Computed values

DFT-PBEsol gives the (010) surface of monoclinic HfO2 (P21/c) (7.7 Å film) an E_vac − E_VBM of 3.72 eV.

r²SCAN+D3(BJ) gives SbGaSe2Te (Cm, #8) an average volume per atom of 26.2 Å³/atom.

HSEsol predicts that the (11-20) surface of SnSi3 (P3m1) (6.0 Å film, hydrogen-capped) has an E_vac − E_VBM of 5.50 eV.

DFT-PBEsol gives the point defect Zr_In in Sc3In2N5 (C2/m, #12) (sublattice concentration 1/6) a unit-cell parameter a of 10.63 angstrom, a unit cell dimension b of 3.208 angstrom, a unit-cell parameter c of 7.842 angstrom, an average bond length at the dopant site (6 nearest neighbors) of 2.235 angstrom and a ΔV/V (per-atom volumes) of -0.361 %.

DFT-PBEsol gives a (100)-oriented Zn5S3Te2 surface (C2, #5) (film 4.5 angstroms in thickness) a mean NN distance of 2.288 angstrom, a slab thickness between the outermost nuclei of 4.154 angstrom and a shortest interatomic distance d_min of 2.180 angstrom.

DFT-r2SCAN predicts that a (11-20)-oriented Ti4CN3 surface (R-3m, #166) (film 7.5 angstroms in thickness) has a mean NN distance of 2.031 angstrom, a slab thickness between the outermost nuclei of 6.112 angstrom and a shortest interatomic distance d_min of 1.975 angstrom.

SevenNet-0 (machine-learned potential) gives the point defect V_Si^{×} in 3R-calcium disilicide (R-3m, #166) (supercell of 48 atoms, under silicon-rich conditions) a ΔE_f of 1.87 eV.

r²SCAN+D3(BJ) predicts that the point defect Se_S^{×} in In4Se3S (P3m1, #156) (32-atom simulation cell) has an average outward movement of the atoms coordinating the defect site of 0.037 angstrom and a largest displacement magnitude among host-lattice atoms of 0.039 angstrom.